First-principles data

Within r2SCAN meta-GGA, Na2Mg2SbAs (Pmma) (1 + 1 superlattice) (remark: doubtful: it includes the strain energy of another functional's geometry) is found to have a formation energy of -0.72 eV per atom.
rhombohedral CHf<sub>3</sub>N (#155) was studied in LAK (remark: doubtful: it includes the strain energy of another functional's geometry), where its formation energy equals -1.09 eV per atom.
Within DFT (PBE), trigonal C<sub>4</sub>Cs<sub>4</sub>PdPt (#164) (2 + 2 superlattice) is found to have a formation energy of -0.08 eV per atom.
monoclinic HfN<sub>4</sub>Ti<sub>2</sub>Zr (#10) (2 + 2 superlattice) was studied in r2SCAN meta-GGA, where its formation energy equals -1.95 eV per atom.